Computed values

According to DFT-LDA, Al2SeS [R3m] has a lowest q = 0 optical phonon frequency ν_opt (minus sign if imaginary) of 73.48 cm-1.
According to revTPSS, BaSrFeBiO₆ [F4̄3m, No. 216] (pressure: 8 GPa) (remark: not the ground state) has a highest spin magnetic moment among all atomic sites of 2.453 μB.
According to DFT (r2SCAN), Al3B3N5Sb [Amm2] has a cell volume per atom of 14 Å^3/atom.
At the WC level, AuAgAl [R3m, No. 160] (strained +3.6% in shear between [0001] and [112̄0]) shows a density of states within about 0.2 eV of the Fermi energy of 0.251 states/eV per atom and a mean carrier speed at the Fermi energy of 10.48 10⁵ m/s.